Computed values

## 2×1-reconstructed Si(001), otherwise H-terminated, reaction GaCl3(g) → GaCl2* + Cl* (dissociative adsorption; GaCl2 goes to the Ge atom and Cl to the Si atom) at neighbouring atoms of two dimers in one row (bare Si and bare Ge), 2.36 nm² cell
r2SCAN+rVV10 results
interatomic distance of the newly created Ga-Ge bond in the reaction product: 2.41 angstrom
interatomic distance of the newly created Cl-Si bond in the reaction product: 2.12 angstrom

## gas-phase DEA channel SO(OH)2 + e⁻ → SO(OH) + OH⁻, parent molecule: sulfurous acid
r2SCAN-D4//ωB97X-D3(BJ) results
remark: not checked against measurements
thermodynamic threshold (T = 0 K): 1.38 eV

## bare Ti(0001), reaction MoCl5 → MoCl4* + Cl* (dissociative adsorption), 1.19 nm² cell
rev-vdW-DF2//r2SCAN+rVV10 results
remark: not checked against measurements; its electronic state is in doubt; r2SCAN+rVV10's magnetism here may be an artefact
adsorption energy prior to reaction, negative for binding: -8.93 eV
reaction energy relative to the separated reactants: -10.77 eV

## low quartz (SiO2), defect pair of substitutional As on the Si site and the Si vacancy (As_{Si}–V_{Si}), charge 0, spin 1/2, about C1 symmetry, nucleus: As with 4 O at 1.60 to 1.73 Å, part of the defect, 3.85 Å from the atom with the most spin
HSE results
CQ(⁷⁵As): -130 MHz
asymmetry parameter η: 0.11
Voronoi atomic spin population ρ: 0.000 electrons

## isolated slab with 4 metal-atom layers built from bulk ferroelectric Pca21 HfO2 in the (111) orientation, polar axis c, with 1 × (OH⁻ added on the positive face and H⁺ added on the negative face) per 45 Å² cell
r2SCAN+rVV10 results
remark: not checked against measurements
tensile surface stress along the 7.11 Å in-plane lattice vector (compression negative): 5.47 N/m
surface stress perpendicular to the 7.11 Å cell edge (tensile positive): 2.99 N/m
magnitude of the surface stress fxy (x along the 7.11 Å cell edge): 0.08 N/m

## gas-phase dissociative electron attachment e⁻ + ZnCl(OMe) → Zn(OMe) + Cl⁻
ωB97M-V//ωB97X-D3(BJ) results
remark: not checked against measurements
thermodynamic threshold (T = 0 K): 0.90 eV

## S atom occupying one Al site at a Σ11 (113)/[1-10] symmetric tilt grain boundary in Cu3Au-type Al3Sc, one solute atom per 1.11 nm²
GGA-PBEsol results
remark: not checked against measurements
solute-induced change in the work of separation per solute atom in the Rice-Wang model, lowest-energy site on either fracture surface (negative = embrittling): -1.03 eV

## Si(100)-(2×1), with one H on each dimer atom, reaction Si-H* + MoO2Cl2 → Si-Cl* + MoHO2Cl at a full inhibitor layer of butylphosphonic acid (bound by BuPO3H2 + H* → PC4H10O3* + H2; 5.1 per nm²), less one molecule per cell,, 1.18 nm² cell, gas at 10 Pa
transition-state theory on HSE06-D3(BJ)//r2SCAN+rVV10 results
remark: not checked against measurements; from a constrained structure, not a true saddle; with estimated vibrations
kB T² d ln k/dT for the reaction from the adsorbed state at 400 °C: 1.42 eV
log10(k/s⁻¹) from the adsorbed state at 400 °C: 2.6
log10(k_rev/s⁻¹) at 400 °C: 5.3
lg of the reactive collision probability at the surface at 400 °C: -8.4

## Ce-doped anatase TiO2 (4 Ce replacing Ti per 8 f.u.), one quasi-random cell, stress-free, space group P21, the ideal anatase cell's axes a ≤ b, single domain at 0 K and fixed strain
r2SCAN+rVV10 with PBEsol's Born charges and ε∞ results
remark: this method missed its lab check; the anatase cell is probably only metastable; the anatase cell is partly reconstructed; functionals disagree on how polar it is
lowest principal value of the static dielectric constant κ: 20.7
middle eigenvalue of the static dielectric tensor: 23.3
ε_static (largest eigenvalue): 34.6

## Nb3Se4 in P63/m, r2SCAN structure
r²SCAN results
G/A (ballistic) across (0001): 0.299 ×10¹⁵ S/m²
G/A (ballistic) across (10-10): 0.0529 ×10¹⁵ S/m²
G/A (ballistic) across (11-20): 0.0522 ×10¹⁵ S/m²
G/A (ballistic) across (10-11): 0.279 ×10¹⁵ S/m²

## polar orthorhombic (Pca21) HfO2 with V on 6.25% of the cation sites and N on 3.12% of the anion sites, stress-free, one quasi-random Hf30V2O62N2 cell
r²SCAN results
remark: not checked against measurements
unit-cell dimension a: 5.265 angstrom
b-axis length: 5.013 angstrom
c lattice parameter: 5.051 angstrom

## single gas-phase pair of neutral In and W atoms, lowest electronic state found, spin-unrestricted
scalar-relativistic r2SCAN results
number of excess majority-spin electrons at a distance of 1.1 Å: 3
number of excess majority-spin electrons at a distance of 1.2 Å: 3
number of excess majority-spin electrons at a distance of 1.3 Å: 3
number of excess majority-spin electrons at a distance of 1.4 Å: 3
number of excess majority-spin electrons at a distance of 1.5 Å: 3
number of excess majority-spin electrons at a distance of 1.6 Å: 3

## amorphous Al2O3 with 7.2 OH/nm², C6H6 adsorbed, 1.11 nm² cell
r2SCAN+rVV10 results
remark: not checked against measurements; includes a surface proton's move; one patch of a glass that a learned potential made; the slab has a lower form
adsorption energy of the intact molecule, negative when bound: -0.68 eV

## single gas-phase pair of neutral Pd and Ta atoms, lowest electronic state found, classical scattering by the repulsive part of the potential, Pd striking Ta at rest, by laboratory energy
scalar-relativistic r2SCAN results
remark: not checked against measurements
nuclear stopping cross-section Sn(E) at E = 159 eV: 359 eV Å²
nuclear stopping cross-section Sn(E) at E = 476 eV: 725 eV Å²
nuclear stopping cross-section Sn(E) at E = 1588 eV: 1440 eV Å²
nuclear stopping cross-section Sn(E) at E = 4764 eV: 2460 eV Å²

## the gas-phase ion-pair formation e⁻ + OsO3F → OsO3⁺ + F⁻ + e⁻
r2SCAN-D4//ωB97X-D3(BJ) results
remark: not checked against measurements
thermodynamic threshold (T = 0 K): 10.71 eV

## gas-phase dissociative electron attachment e⁻ + SiEt3Cl → SiEt2Cl⁻ + C2H5
B2GP-PLYP-D3(BJ)//ωB97X-D3(BJ) results
remark: not checked against measurements
thermodynamic threshold (T = 0 K): 2.19 eV